r2SCAN+rVV10 gives an isolated Ir adatom on Ir(111) with 0.25 ML of Ge substituted into the surface layer (remark: the added element's arrangement is assumed) a distance to the nearest Ir atom (at the easiest hop's saddle) of 2.40 Å, a height above the clean surface's outermost atom (at the easiest hop's saddle) of 1.68 Å, a Bader charge (at the easiest hop's saddle) of -0.15 e and a magnitude of its Hirshfeld spin moment (at the easiest hop's saddle) of 1.07 μB.

r2SCAN+rVV10 gives a single Ir adatom on two layers of pseudomorphic Ir on Ru(0001) (remark: the program warned about an electronic state; the added element's arrangement is assumed) a distance to the nearest Ir atom (at the easiest hop's saddle) of 2.39 Å, a height above the clean surface's outermost atom (at the easiest hop's saddle) of 1.89 Å, a Bader charge (at the easiest hop's saddle) of -0.02 e and a magnitude of its Hirshfeld spin moment (at the easiest hop's saddle) of 1.16 μB.

r2SCAN+rVV10 gives a single Mo adatom on the Cu_0.75Ir_0.25 top layer of Cu(111) (remark: the adatom is metastable, as it's lower once it enters or rearranges the surface; the added element's arrangement is assumed) a distance to the nearest Ir atom (at its lowest site) of 2.31 Å, a height above the clean surface's outermost atom (at its lowest site) of 1.94 Å, a Bader charge (at its lowest site) of 0.56 e and a magnitude of its Hirshfeld spin moment (at its lowest site) of 3.12 μB.

r2SCAN+rVV10 predicts that a single Cu adatom on the W_0.75Ir_0.25 top layer of W(110) (remark: the added element's arrangement is assumed) has a distance to the nearest Ir atom (at its lowest site) of 2.46 Å, a height above the clean surface's outermost atom (at its lowest site) of 1.72 Å, a Bader charge (at its lowest site) of -0.12 e and a magnitude of its Hirshfeld spin moment (at its lowest site) of 0.00 μB.